PBEsol gives In4PAs2Sb (I-4) an incompressibility of 54 GPa.
PBEsol predicts that YCuAu2 (P4/mmm) has an incompressibility of 110 GPa.
PBEsol predicts that CsRbK2Cl4 (P2/m) has an incompressibility of 17 GPa.
PET-OMAD-S (machine-learned potential) predicts that MgBeSi2P4 (I-4) has an incompressibility of 84 GPa.
PBEsol predicts that ScPtAg (I4mm) has an incompressibility of 133 GPa.
PBEsol predicts that In4GaPSb4 (R3m) has an incompressibility of 47 GPa.
rVV10 predicts that ZrSnPtS4Se2 (Cm) has an incompressibility of 33 GPa.
PBEsol gives Au8MnCu3 (C2/m) an incompressibility of 165 GPa.
PBEsol gives Sr2SnO2SeS (Cm) an incompressibility of 59 GPa.
r2SCAN gives thortveitite (Sc2Si2O7) (C2/m) an incompressibility of 172 GPa.
HSE06 gives MoRhNi (P63/mmc) (remark: doubtful) an incompressibility of 266 GPa.
PBEsol predicts that TiNb3CN3 (Pm-3m) has an incompressibility of 322 GPa.
PBEsol gives Zr2NiSi (P21/m) an incompressibility of 147 GPa.
PET-MAD-S 1.6 (machine-learned potential) gives Sc4Bi3Te (Cmmm) an incompressibility of 59 GPa.
PBEsol gives Hf2V3Ni (R-3m) an incompressibility of 171 GPa.
PBEsol predicts that Ag2HfP2 (P-3m1) has an incompressibility of 121 GPa.